DFT results

CH5Br3SZn (P1) was studied in r2SCAN+rVV10, where its minimum C–H interatomic distance equals 1.09 Å, its minimum H–S interatomic distance equals 1.36 Å, its minimum H–Br interatomic distance equals 2.10 Å and its minimum Zn–Br interatomic distance equals 2.33 Å.

Ca1 La2 Ni6 Pt3 (R$\bar{3}$m, rhombohedral) was studied in DFT (r2SCAN), where its minimum Ni–Pt interatomic distance equals 2.53 Å, its minimum La–Ni interatomic distance equals 2.91 Å and its minimum Ca–Pt interatomic distance equals 2.95 Å.

MoNi2Rh6 (C2/m) was studied in DFT (r2SCAN), where its minimum Mo–Rh interatomic distance equals 2.59 Å, its minimum Ni–Rh interatomic distance equals 2.61 Å and its Rh–Rh nearest-neighbor distance equals 2.63 Å.

Ag2 Ca3 Sr4 (C2/m, monoclinic) was studied in DFT (r2SCAN), where its minimum Ca–Ag interatomic distance equals 3.08 Å, its minimum Sr–Ag interatomic distance equals 3.27 Å and its minimum Sr–Ca interatomic distance equals 3.99 Å.

Within DFT (r2SCAN), Cs2 F6 Rb1 Sm1 (P2$_{1}$/c, monoclinic) is found to have a minimum Sm–F interatomic distance of 2.24 Å, a minimum Rb–F interatomic distance of 2.74 Å and a minimum Cs–F interatomic distance of 2.99 Å.

F6 Nb1 Zn1 (P$\bar{1}$, triclinic) was studied in DFT (r2SCAN), where its minimum Nb–F interatomic distance equals 1.96 Å and its minimum Zn–F interatomic distance equals 2.00 Å.

Within DFT (r2SCAN), Ac2 F2 S1 Te1 (P$\bar{3}$m1, trigonal) is found to have a minimum Ac–F interatomic distance of 2.54 Å, a minimum S–F interatomic distance of 3.18 Å and a minimum Ac–Te interatomic distance of 3.46 Å.

Ca2AuZn5 (Cmcm) was studied in DFT (r2SCAN), where its Zn–Zn nearest-neighbor distance equals 2.49 Å, its minimum Au–Zn interatomic distance equals 2.59 Å and its minimum Ca–Zn interatomic distance equals 3.07 Å.

Within DFT (r2SCAN), Sc2 Si2 W1 (P4/mbm, tetragonal) is found to have a Si–Si nearest-neighbor distance of 2.43 Å, a minimum W–Si interatomic distance of 2.62 Å and a minimum Sc–Si interatomic distance of 2.65 Å.

Cd2 Cs2 Sn1 Te4 (C2/m, monoclinic) was studied in r2SCAN+rVV10, where its minimum Cd–Te interatomic distance equals 2.76 Å, its minimum Sn–Te interatomic distance equals 3.22 Å and its minimum Cs–Te interatomic distance equals 3.86 Å.

Fe2 O14 P4 Pb1 (P$\bar{1}$, triclinic) was studied in r2SCAN+U, where its minimum P–O interatomic distance equals 1.50 Å, its minimum Fe–O interatomic distance equals 1.96 Å and its minimum Pb–O interatomic distance equals 2.51 Å.

Within r2SCAN+rVV10, Ce1 P4 Pa1 Sr2 (P2/m, monoclinic) is found to have a minimum Pa–P interatomic distance of 2.77 Å, a minimum Ce–P interatomic distance of 2.92 Å and a minimum Sr–P interatomic distance of 3.04 Å.

Within r2SCAN+U, La4MgTi3O12 (P-1) is found to have a minimum Ti–O interatomic distance of 1.96 Å, a minimum Mg–O interatomic distance of 2.06 Å and a minimum La–O interatomic distance of 2.39 Å.

Within DFT (r2SCAN), Cu3 La2 Pd1 Sn4 (P$\bar{4}$m2, tetragonal) is found to have a minimum Cu–Sn interatomic distance of 2.55 Å, a minimum Pd–Sn interatomic distance of 2.64 Å and a minimum La–Pd interatomic distance of 3.42 Å.

La5 Sn3 Sr1 (P6$_{3}$/mcm, hexagonal) was studied in DFT (r2SCAN), where its minimum La–Sn interatomic distance equals 3.26 Å, its La–La nearest-neighbor distance equals 3.51 Å and its Sr–Sr nearest-neighbor distance equals 3.51 Å.

C2 O4 Rb2 (Pbam, orthorhombic) was studied in DFT (r2SCAN), where its minimum C–O interatomic distance equals 1.26 Å and its minimum Rb–O interatomic distance equals 2.95 Å.